compound & case & theory & remark & (+2/+1) charge transition level above the Ge VBM [eV] & (+2/+1) charge transition level below the CBM of Ge [eV] & E(+2/+1) − EV, with EV of amorphous HfO₂ [eV] & E_CBM(a-HfO₂) − ε(+2/+1) [eV] \\
\hline
V_O defect in the interface region of HfO₂ on Ge(001) & 0.2 Å into the amorphous HfO2 from interface 2, the lower (001) face of Ge against HfO2, at a site bonded to 2 Ge + 1 Hf & HSE06 & one site in one model; a metastable level; includes a wider rearrangement of the stack; the carrier is trapped on other atoms nearby; a lower structure may be missing; this method missed its lab check & 0.07 & 0.59 & 1.86 & 3.70 \\